Simulation summary

| compound | space group | method | result |
|---|---|---|---|
| NiGeSb | No. 14 | r2SCAN | theoretical density 7.78 g/cc; E_compound − E_competing phases 49 meV/atom; crystal binding energy relative to isolated atoms 3.83 eV per atom; total density of states (TDOS) at E_F 0.19 per eV per atom |
| Nb4Ca5O15 | No. 165 | r2SCAN | theoretical density 4.53 g/cc; E_compound − E_competing phases 5 meV/atom; crystal binding energy relative to isolated atoms 6.49 eV per atom |
| LuScN2 | R-3m | r2SCAN | theoretical density 8.35 g/cc; E_compound − E_competing phases 22 meV/atom; crystal binding energy relative to isolated atoms 6.59 eV per atom |
| HgZn2Te3 | Cc | r2SCAN+rVV10 | theoretical density 6.55 g/cc; E_compound − E_competing phases 4 meV/atom; crystal binding energy relative to isolated atoms 2.32 eV per atom |
| CdCa3Se4 | No. 215 | r2SCAN+rVV10 | theoretical density 3.43 g/cc; E_compound − E_competing phases 285 meV/atom; crystal binding energy relative to isolated atoms 4.00 eV per atom |
| Er3SbTe2 | No. 71 | r2SCAN | theoretical density 8.54 g/cc; E_compound − E_competing phases 7 meV/atom; total density of states (TDOS) at E_F 0.45 per eV per atom |
| Be2Nb3B2 | No. 71 | PBEsol | theoretical density 6.80 g/cc; E_compound − E_competing phases 10 meV/atom; total density of states (TDOS) at E_F 0.26 per eV per atom |
| SnNi9Sr2 | No. 65 | r2SCAN | theoretical density 7.56 g/cc; E_compound − E_competing phases 143 meV/atom; crystal binding energy relative to isolated atoms 4.11 eV per atom; total density of states (TDOS) at E_F 0.76 per eV per atom |
| Zr4LaS8 | No. 166 | r2SCAN | theoretical density 4.00 g/cc; E_compound − E_competing phases 21 meV/atom; crystal binding energy relative to isolated atoms 5.83 eV per atom; total density of states (TDOS) at E_F 0.30 per eV per atom |
| KSbO3 | Fd-3m | r2SCAN+rVV10 | theoretical density 4.85 g/cc; E_compound − E_competing phases 18 meV/atom; crystal binding energy relative to isolated atoms 4.28 eV per atom |
| Ce2Ni12P7 | P-6 | r2SCAN | theoretical density 7.61 g/cc; E_compound − E_competing phases 28 meV/atom; crystal binding energy relative to isolated atoms 4.94 eV per atom; total density of states (TDOS) at E_F 0.66 per eV per atom |
| PbYb3O | No. 221 | r2SCAN | theoretical density 11.30 g/cc; E_compound − E_competing phases -55 meV/atom; crystal binding energy relative to isolated atoms 4.07 eV per atom; total density of states (TDOS) at E_F 0.34 per eV per atom |